Calculated properties

At the r2SCAN+rVV10 level, the band of the Si-N stretch of NH2 bonded to Hf and Si (one mode per cell) at the reacting site after the step N-H* + HfCl4 → N-HfCl3* + HCl on amorphous Si3N4 with 4.3 NH2 and 4.3 NH per nm² (1.2 nm² cell) (remark: one small patch, and a learned potential made the glass; the product may have lower forms) shows a ⟨d⟩ of the stretching bonds of 1.773 Å and a Cartesian force constant of the bonded pair projected onto the bond axis of 15.5 eV/Å².
According to rev-vdW-DF2, the band of the antisymmetric C-H stretch of CH3 bonded to N (the lower in wavenumber of 2 such; 3 modes per cell) at the reacting site after the step O-SiMe3* + Sn(NMe2)4 → O-Sn(NMe2)3* + SiMe3(NMe2) (earlier: SiMe3(NMe2) binds at O-H and loses NMe2 as HNMe2) on α-cristobalite SiO2(101) with 4.9 single silanols per nm² (1.6 nm² cell) (remark: the product may have lower forms) has a ⟨d⟩ of the stretching bonds of 1.106 Å.
According to r2SCAN+rVV10, the band of the Hf-O stretch of OH bonded to Hf (one mode per cell) at the reacting site after the step O-H* + O-Hf(OH)3* → (O)2Hf(OH)2* + H2O (earlier: HfCl4 binds at O-H and loses Cl as HCl, then H2O replaces the grafted group's Cl with OH, releasing HCl (three times)) on OH-terminated α-Al2O3(0001) with 15.3 bridging OH nm⁻² (1.4 nm² surface cell) (remark: the product may have lower forms) has a ⟨d⟩ of the stretching bonds of 1.967 Å, a Cartesian force constant of the bonded pair projected onto the bond axis of 19.2 eV/Å² and a contribution of the assigned motion to the band of 66 %.
At the rev-vdW-DF2 level, the band of the symmetric C-H stretch of CH3 bonded to Zn (one mode per cell) at the reacting site after the step Zn(CH3)2(g) + H* → ZnCH3* + CH4(g) (at a surface P atom; with one H on each dimer) on In0.5Ga0.5P(001)-2x2 covered with H (1.3 nm² surface cell) (remark: the product may have lower forms) shows a ⟨d⟩ of the stretching bonds of 1.100 Å.